{"compound": "NaFeS2", "space_group": "I-42d", "system": "in the unit cell of AgFeS2", "method": "HSE06", "computed E_gap [eV]": 2.50}
{"compound": "HfTaNbN3", "space_group": "P3m1", "method": "WC", "enthalpy of formation [eV per atom]": -1.61}